## B1 F4 Rb1 [No. 62], p-type transport
r²SCAN + SOC results
remark: The holes are so heavy that they may hop rather than move in bands, which the calculation assumes
Seebeck coefficient at 900 K (doping 1e+18 per cm³): 962 μV/K
Seebeck coefficient at 900 K (doping 1e+19 per cm³): 764 μV/K
Seebeck coefficient at 900 K (doping 1e+20 per cm³): 566 μV/K
Seebeck coefficient at 900 K (doping 1e+21 per cm³): 366 μV/K

## normal spinel Mg$_2$TiO$_4$, electron transport
HSE06 + SOC results
remark: The electrons are so heavy that they may hop rather than move in bands, which the calculation assumes
Seebeck coefficient at 900 K (doping 1e+18 per cm³): -930 μV/K
Seebeck coefficient at 900 K (doping 1e+19 per cm³): -732 μV/K
Seebeck coefficient at 900 K (doping 1e+20 per cm³): -534 μV/K
Seebeck coefficient at 900 K (doping 1e+21 per cm³): -335 μV/K

## Ag1 Hg1 O4 V1 [No. 5], electron transport
HSE06 + SOC results
Seebeck coefficient at 900 K (doping 1e+18 per cm³): -698 μV/K
Seebeck coefficient at 900 K (doping 1e+19 per cm³): -500 μV/K
Seebeck coefficient at 900 K (doping 1e+20 per cm³): -305 μV/K
Seebeck coefficient at 900 K (doping 1e+21 per cm³): -134 μV/K

## ordered Sb$_2$Se$_{1.5}$S$_{1.5}$ [No. 11], electron transport
HSE06 + SOC results
Seebeck coefficient at 900 K (doping 1e+18 per cm³): -605 μV/K
Seebeck coefficient at 900 K (doping 1e+19 per cm³): -407 μV/K
Seebeck coefficient at 900 K (doping 1e+20 per cm³): -214 μV/K
Seebeck coefficient at 900 K (doping 1e+21 per cm³): -65 μV/K

## Ag2 In2 S6 Si1 [No. 9], electron transport
r²SCAN + SOC results
Seebeck coefficient at 900 K (doping 1e+18 per cm³): -463 μV/K
Seebeck coefficient at 900 K (doping 1e+19 per cm³): -270 μV/K
Seebeck coefficient at 900 K (doping 1e+20 per cm³): -109 μV/K

## F2 O1 Te1 [No. 4], p-type transport
HSE06 + SOC results
Seebeck coefficient at 900 K (doping 1e+18 per cm³): 755 μV/K
Seebeck coefficient at 900 K (doping 1e+19 per cm³): 557 μV/K
Seebeck coefficient at 900 K (doping 1e+20 per cm³): 359 μV/K
Seebeck coefficient at 900 K (doping 1e+21 per cm³): 170 μV/K

## ordered Ge$_{0.5}$Si$_{0.5}$O$_2$ [No. 82], p-type transport
r²SCAN + SOC results
remark: The holes are so heavy that they may hop rather than move in bands, which the calculation assumes
Seebeck coefficient at 900 K (doping 1e+18 per cm³): 946 μV/K
Seebeck coefficient at 900 K (doping 1e+19 per cm³): 748 μV/K
Seebeck coefficient at 900 K (doping 1e+20 per cm³): 550 μV/K
Seebeck coefficient at 900 K (doping 1e+21 per cm³): 351 μV/K

## ordered CuGaSe$_{0.5}$S$_{1.5}$ [No. 5], electron transport
HSE06 + SOC results
Seebeck coefficient at 900 K (doping 1e+18 per cm³): -422 μV/K
Seebeck coefficient at 900 K (doping 1e+19 per cm³): -231 μV/K
Seebeck coefficient at 900 K (doping 1e+20 per cm³): -87 μV/K

## B2 Ir3 Tb1 [No. 191], p-type transport
DFT-HSE06 results
Seebeck coefficient at 900 K (doping 1e+18 per cm³): -14 μV/K
Seebeck coefficient at 900 K (doping 1e+19 per cm³): -14 μV/K
Seebeck coefficient at 900 K (doping 1e+20 per cm³): -14 μV/K
Seebeck coefficient at 900 K (doping 1e+21 per cm³): -13 μV/K

## Li5SbO5 [C2/m], electrons
r²SCAN + SOC results
Seebeck coefficient at 900 K (doping 1e+18 per cm³): -564 μV/K
Seebeck coefficient at 900 K (doping 1e+19 per cm³): -367 μV/K
Seebeck coefficient at 900 K (doping 1e+20 per cm³): -181 μV/K

## P1 Si1 Zn1 [No. 12], p-type transport
HSE06 + SOC results
Seebeck coefficient at 900 K (doping 1e+18 per cm³): -14 μV/K
Seebeck coefficient at 900 K (doping 1e+19 per cm³): 219 μV/K
Seebeck coefficient at 900 K (doping 1e+20 per cm³): 169 μV/K
Seebeck coefficient at 900 K (doping 1e+21 per cm³): 72 μV/K

## C$_9$H$_7$NaO$_7$ [No. 2], p-type transport
r²SCAN + SOC results
Seebeck coefficient at 900 K (doping 1e+18 per cm³): 740 μV/K
Seebeck coefficient at 900 K (doping 1e+19 per cm³): 541 μV/K
Seebeck coefficient at 900 K (doping 1e+20 per cm³): 342 μV/K
Seebeck coefficient at 900 K (doping 1e+21 per cm³): 137 μV/K

## Ba1 O9 Si3 Zr1 [No. 188], p-type transport
r²SCAN + SOC results
Seebeck coefficient at 900 K (doping 1e+18 per cm³): 797 μV/K
Seebeck coefficient at 900 K (doping 1e+19 per cm³): 598 μV/K
Seebeck coefficient at 900 K (doping 1e+20 per cm³): 400 μV/K
Seebeck coefficient at 900 K (doping 1e+21 per cm³): 201 μV/K

## Al1 Ba1 O5 Ta1 [No. 15], electron transport
r²SCAN + SOC results
Seebeck coefficient at 900 K (doping 1e+18 per cm³): -791 μV/K
Seebeck coefficient at 900 K (doping 1e+19 per cm³): -592 μV/K
Seebeck coefficient at 900 K (doping 1e+20 per cm³): -394 μV/K
Seebeck coefficient at 900 K (doping 1e+21 per cm³): -193 μV/K

## ordered Hg$_{0.5}$Cd$_{0.5}$Te [No. 122], p-type transport
r²SCAN + SOC results
remark: The undoped crystal's own electrons and holes change the coefficient by 10 μV/K or more up to 10¹⁸ per cm³ at 300 K, up to 10¹⁹ at 600 K and up to 10¹⁹ at 900 K, and the second set's often at heavier doping and lower temperature too. Those values, of which some even have their sign reversed, hang on the gap, and on giving electrons and holes the same relaxation time. r2SCAN usually makes a gap too narrow. HSE06 gives these bands a gap of 0.48 eV
Seebeck coefficient at 900 K (doping 1e+18 per cm³): -72 μV/K
Seebeck coefficient at 900 K (doping 1e+19 per cm³): 102 μV/K
Seebeck coefficient at 900 K (doping 1e+20 per cm³): 210 μV/K
Seebeck coefficient at 900 K (doping 1e+21 per cm³): 86 μV/K

## As2 Hg1 [No. 164], p-type transport
HSE06 + SOC results
Seebeck coefficient at 900 K (doping 1e+18 per cm³): -66 μV/K
Seebeck coefficient at 900 K (doping 1e+19 per cm³): 25 μV/K
Seebeck coefficient at 900 K (doping 1e+20 per cm³): 182 μV/K
Seebeck coefficient at 900 K (doping 1e+21 per cm³): 57 μV/K

## ordered Ga$_{0.25}$Al$_{0.75}$P [No. 215], p-type transport
r²SCAN + SOC results
Seebeck coefficient at 900 K (doping 1e+18 per cm³): 727 μV/K
Seebeck coefficient at 900 K (doping 1e+19 per cm³): 529 μV/K
Seebeck coefficient at 900 K (doping 1e+20 per cm³): 332 μV/K
Seebeck coefficient at 900 K (doping 1e+21 per cm³): 150 μV/K

## Fe1 H6 Sr2 [No. 225], electron transport
HSE06 + SOC results
Seebeck coefficient at 900 K (doping 1e+18 per cm³): -790 μV/K
Seebeck coefficient at 900 K (doping 1e+19 per cm³): -591 μV/K
Seebeck coefficient at 900 K (doping 1e+20 per cm³): -394 μV/K
Seebeck coefficient at 900 K (doping 1e+21 per cm³): -200 μV/K

## ordered Mg$_{0.5}$Zn$_{0.5}$SiP$_2$ [No. 82], electron transport
r²SCAN + SOC results
Seebeck coefficient at 900 K (doping 1e+18 per cm³): -564 μV/K
Seebeck coefficient at 900 K (doping 1e+19 per cm³): -370 μV/K
Seebeck coefficient at 900 K (doping 1e+20 per cm³): -208 μV/K
Seebeck coefficient at 900 K (doping 1e+21 per cm³): -96 μV/K

## ordered Ga$_{0.75}$Al$_{0.25}$N [No. 215], p-type transport
HSE06 + SOC results
Seebeck coefficient at 900 K (doping 1e+18 per cm³): 799 μV/K
Seebeck coefficient at 900 K (doping 1e+19 per cm³): 600 μV/K
Seebeck coefficient at 900 K (doping 1e+20 per cm³): 403 μV/K
Seebeck coefficient at 900 K (doping 1e+21 per cm³): 210 μV/K

## BaSrO2 [P4/mmm], electrons
HSE06 + SOC results
Seebeck coefficient at 900 K (doping 1e+18 per cm³): -656 μV/K
Seebeck coefficient at 900 K (doping 1e+19 per cm³): -458 μV/K
Seebeck coefficient at 900 K (doping 1e+20 per cm³): -264 μV/K
Seebeck coefficient at 900 K (doping 1e+21 per cm³): -99 μV/K

## Bi1 Mg2 O6 Sc1 [No. 146], electron transport
HSE06 + SOC results
Seebeck coefficient at 900 K (doping 1e+18 per cm³): -584 μV/K
Seebeck coefficient at 900 K (doping 1e+19 per cm³): -388 μV/K
Seebeck coefficient at 900 K (doping 1e+20 per cm³): -203 μV/K
Seebeck coefficient at 900 K (doping 1e+21 per cm³): -85 μV/K

## Ca4 O9 Ta2 [No. 165], p-type transport
r²SCAN + SOC results
remark: The holes are so heavy that they may hop rather than move in bands, which the calculation assumes
Seebeck coefficient at 900 K (doping 1e+18 per cm³): 857 μV/K
Seebeck coefficient at 900 K (doping 1e+19 per cm³): 658 μV/K
Seebeck coefficient at 900 K (doping 1e+20 per cm³): 460 μV/K
Seebeck coefficient at 900 K (doping 1e+21 per cm³): 260 μV/K

## orthorhombic perovskite YScO$_3$, electron transport
r²SCAN + SOC results
Seebeck coefficient at 900 K (doping 1e+18 per cm³): -862 μV/K
Seebeck coefficient at 900 K (doping 1e+19 per cm³): -663 μV/K
Seebeck coefficient at 900 K (doping 1e+20 per cm³): -465 μV/K
Seebeck coefficient at 900 K (doping 1e+21 per cm³): -269 μV/K

## ordered Hf$_{0.75}$Zr$_{0.25}$S$_2$ [No. 166], electron transport
r²SCAN + SOC results
remark: The undoped crystal's own electrons and holes change the coefficient by 10 μV/K or more up to 10¹⁸ per cm³ at 900 K, and the second set's often at heavier doping and lower temperature too. Those values hang on the gap, and on giving electrons and holes the same relaxation time. r2SCAN usually makes a gap too narrow. HSE06 gives these bands a gap of 1.69 eV
Seebeck coefficient at 900 K (doping 1e+18 per cm³): -670 μV/K
Seebeck coefficient at 900 K (doping 1e+19 per cm³): -498 μV/K
Seebeck coefficient at 900 K (doping 1e+20 per cm³): -303 μV/K
Seebeck coefficient at 900 K (doping 1e+21 per cm³): -130 μV/K

## La2 O7 Si2 [No. 14], electron transport
HSE06 + SOC results
Seebeck coefficient at 900 K (doping 1e+18 per cm³): -574 μV/K
Seebeck coefficient at 900 K (doping 1e+19 per cm³): -377 μV/K
Seebeck coefficient at 900 K (doping 1e+20 per cm³): -192 μV/K
Seebeck coefficient at 900 K (doping 1e+21 per cm³): -87 μV/K

## Er1 Nb1 O4 [No. 15], p-type transport
r²SCAN + SOC results
Seebeck coefficient at 900 K (doping 1e+18 per cm³): 810 μV/K
Seebeck coefficient at 900 K (doping 1e+19 per cm³): 612 μV/K
Seebeck coefficient at 900 K (doping 1e+20 per cm³): 414 μV/K
Seebeck coefficient at 900 K (doping 1e+21 per cm³): 226 μV/K

## N6 Sc5 Y1 [No. 12], p-type transport
HSE06 + SOC results
Seebeck coefficient at 900 K (doping 1e+18 per cm³): 523 μV/K
Seebeck coefficient at 900 K (doping 1e+19 per cm³): 446 μV/K
Seebeck coefficient at 900 K (doping 1e+20 per cm³): 255 μV/K
Seebeck coefficient at 900 K (doping 1e+21 per cm³): 98 μV/K

## ordered Ba$_{0.8}$Sr$_{0.2}$O [No. 87], electron transport
r²SCAN + SOC results
Seebeck coefficient at 900 K (doping 1e+18 per cm³): -660 μV/K
Seebeck coefficient at 900 K (doping 1e+19 per cm³): -462 μV/K
Seebeck coefficient at 900 K (doping 1e+20 per cm³): -267 μV/K
Seebeck coefficient at 900 K (doping 1e+21 per cm³): -96 μV/K

## Cl8 Hg2 Pd1 Rb2 [No. 12], p-type transport
r²SCAN + SOC results
remark: The holes are so heavy that they may hop rather than move in bands, which the calculation assumes
Seebeck coefficient at 900 K (doping 1e+18 per cm³): 760 μV/K
Seebeck coefficient at 900 K (doping 1e+19 per cm³): 565 μV/K
Seebeck coefficient at 900 K (doping 1e+20 per cm³): 366 μV/K
Seebeck coefficient at 900 K (doping 1e+21 per cm³): 162 μV/K

## ScIn3S6 [R3], electrons
r²SCAN + SOC results
Seebeck coefficient at 900 K (doping 1e+18 per cm³): -620 μV/K
Seebeck coefficient at 900 K (doping 1e+19 per cm³): -423 μV/K
Seebeck coefficient at 900 K (doping 1e+20 per cm³): -239 μV/K
Seebeck coefficient at 900 K (doping 1e+21 per cm³): -112 μV/K

## LaBS3 [Pna21], electrons
r²SCAN + SOC results
Seebeck coefficient at 900 K (doping 1e+18 per cm³): -800 μV/K
Seebeck coefficient at 900 K (doping 1e+19 per cm³): -602 μV/K
Seebeck coefficient at 900 K (doping 1e+20 per cm³): -403 μV/K
Seebeck coefficient at 900 K (doping 1e+21 per cm³): -203 μV/K